Formula	System	Functional	Remark	Result
atomic N adsorbed on fluorinated wurtzite ZnO(0001), with 5.6 bridging F per nm²	coverage 0.92 per nm²	r2SCAN+rVV10	the slab has an unscreened polarization field; a bond of the surface opens	net Bader charge on the adsorbate -0.45 e; vacuum level shift on adsorption 0.05 eV; magnitude of the adsorbate's Hirshfeld spin moment 0.67 μB
Ni(iPr-dad)2 adsorbed on Al/Ni-terminated NiAl(110) precovered with 7.3 CH3 per nm²	1.64 nm² cell, iPr-dad: 1,4-diisopropyl-1,4-diazabutadiene	rev-vdW-DF2	-	net Bader charge on the adsorbate 0.06 e; work function change on adsorption -0.47 eV; highest harmonic wavenumber of the adsorbate 3096 cm-1
CHCCCHC adsorbed on Ir(100)	-	rev-vdW-DF2	-	net Bader charge on the adsorbate -0.68 e; work function change on adsorption (one adsorbate per 1.19 nm²) -0.67 eV; highest harmonic wavenumber of the adsorbate 3134 cm-1
Ru(EtCp)2 adsorbed on bare β-Si3N4(0001)	coverage 0.67 per nm², intact	r2SCAN+rVV10	partly dissociated, with a bond stretched by over 18%; the surface is metastable, as it has a lower form	net Bader charge on the adsorbate 0.14 e; vacuum level shift on adsorption -1.60 eV
Ni(CH2CHCH2)2 on NiSi2(111) with Si termination and an H precoverage of 7.8 per nm²	1.15 nm² surface supercell	rev-vdW-DF2	the layer rearranges into a higher form than its reference, and a lower one may exist	net Bader charge on the adsorbate -1.22 e; work function change on adsorption -0.79 eV; highest harmonic wavenumber of the adsorbate 3103 cm-1
atomic N adsorbed on Mo(110) precovered with 1.8 CH2CHCHCH2 per nm²	1.12 nm² cell	rev-vdW-DF2	the layer has a lower arrangement that the search missed	net Bader charge on the adsorbate -1.24 e; work function change on adsorption 0.05 eV; highest harmonic wavenumber of the adsorbate 547 cm-1
adsorbed cyclic CH(SiI)CHCHCHCH on the Ti5Si3(0001) surface exposing both Si and Ti	-	rev-vdW-DF2	the program warned about an electronic state; some starts fell apart, so it may be short-lived	net Bader charge on the adsorbate -1.80 e; work function change on adsorption (one adsorbate per 1.44 nm²) -0.20 eV; highest harmonic wavenumber of the adsorbate 3048 cm-1
hexafluorobutadiene adsorbed on bare MgO(100)	0.71 intact molecules per nm²	r2SCAN+rVV10	at best metastable, as a reacted form is lower in r2SCAN+rVV10	net Bader charge on the adsorbate -0.43 e; vacuum level shift on adsorption 0.94 eV